DFT results

formula & symmetry & case & functional & remark & top optical phonon [cm-1] \\
\hline
Al$_4$SbAs$_3$ & Amm2, No. 38 & - & GGA-PBEsol & without LO-TO splitting & 371 \\
CaInZnSi$_2$ & I-4m2, No. 119 & - & HSE & without LO-TO splitting & 443 \\
Hf$_2$CuAs$_4$ & P-4m2, No. 115 & - & PET-MAD-S 1.6 (machine-learned potential) & without LO-TO splitting & 247 \\
Ti$_4$Mn & I4/m, No. 87 & - & GGA-PBEsol & without LO-TO splitting & 282 \\
Cd2Pb & Fm-3m & - & DFT-LDA & without LO-TO splitting & 99 \\
SrIrNi & Imma, No. 74 & - & GGA-PBEsol & without LO-TO splitting & 204 \\
Ca$_2$SbI & P3m1, No. 156 & - & PET-OMat-S+D3(BJ) (machine-learned potential) & without LO-TO splitting & 218 \\
C$_{10}$Br$_8$N$_2$ & P2$_1$/c, No. 14 & at 1 GPa & r²SCAN+D3(BJ) & without LO-TO splitting & 2151 \\
icosahedral boron arsenide (B$_6$As) & - & - & GGA-PBEsol & without LO-TO splitting & 1018 \\
Mg$_3$La$_3$Pt$_2$Ni & P-62m, No. 189 & - & PET-OMat-S (machine-learned potential) & without LO-TO splitting & 249 \\
TiMoCN & P4/mmm, No. 123 & on the lattice of TiZrCN & optB88-vdW & without LO-TO splitting & 444 \\
La2CoNiC (lanthanum cobalt nickel carbide) & P4/mmm, No. 123 & - & HSE & without LO-TO splitting & 788 \\
C6H6N2OS2 & P21 & - & SevenNet-0+D3(BJ) (machine-learned potential) & doubtful: it relaxed to a cell whose proportions differ from the given one's by over 8%; without LO-TO splitting & 3341 \\
MnWCr$_4$ & Pmma, No. 51 & - & PET-OMat-S (machine-learned potential) & without LO-TO splitting & 428 \\
neptunium & P4/nmm, No. 129 & - & CHGNet 0.3.0 (machine-learned potential) & doubtful: it relaxed to a cell whose proportions differ from the given one's by over 8%; without LO-TO splitting & 130 \\
Mn5B3 & I4/mcm & - & MACE-MPA-0 (machine-learned potential) & without LO-TO splitting & 686 \\